Simulation summary

Formula, Space group, Functional, Remark, Mixing energy relative to NaBr and NaCl in the P42/mnm structure [meV/atom]
ordered NaBr0.25Cl0.75, Amm2, HSE06, doubtful: the cell and its end members may not have kept one structure, 2.289
ordered NaBr0.5Cl0.5, Cmmm, AM05, doubtful: the cell and its end members may not have kept one structure, 1.331